Calculated properties

We ran GGA-PBEsol on tetragonal ZnCuS₂ (No. 115) and found that its volume per atom is 18.0 Å^3/atom.

When BaLaNSe (Pca21) is calculated with r²SCAN, the volume per atom is 30.4 Å^3/atom.

We ran rVV10 on orthorhombic CaHfBr₆ (No. 51) and found that its volume per atom is 27.6 Å^3/atom.

We ran TPSS on monoclinic RbK₂Tl₃I₆ (No. 12) and found that its volume per atom is 47.3 Å^3/atom.

We ran PET-OMAD-S (machine-learned potential) on WTi2VC4 (C2/m) and found that its volume per atom is 9.7 Å^3/atom.

When monoclinic SrCaIrGaO₆ (No. 8) is calculated with MACE-MPA-0 (machine-learned potential), the volume per atom is 12.1 Å^3/atom.

When Co2WSiGe (Cmcm) is calculated with WC, the volume per atom is 12.9 Å^3/atom.

We ran PET-OMAD-S (machine-learned potential) on PdAu2 (R-3m) and found that its volume per atom is 16.1 Å^3/atom.

We ran LAK on tetragonal Ba₂AgSbO₆ (No. 87) and found that its volume per atom is 15.1 Å^3/atom.

When hexagonal SrPtGa (No. 187) is calculated with r²SCAN, the volume per atom is 24.3 Å^3/atom.

When monoclinic Nb₂V₂N₅ (No. 8) is calculated with r²SCAN, the volume per atom is 10.3 Å^3/atom.

We ran rMS-RPBEl on tetragonal lithium metathioborate (No. 122) and found that its volume per atom is 15.1 Å^3/atom.

When Ta4Mo3 (P6/mmm) is calculated with OFR2, the volume per atom is 17.2 Å^3/atom.

When monoclinic SrY₂Ni₄Ga₂ (No. 12) is calculated with r²SCAN, the volume per atom is 18.5 Å^3/atom.

We ran HSE on orthorhombic RaMg₂S₃ (No. 71) and found that its volume per atom is 23.8 Å^3/atom.

When monoclinic LiSiGeAs₃ (No. 9) is calculated with HISS+SOC, the volume per atom is 21.8 Å^3/atom.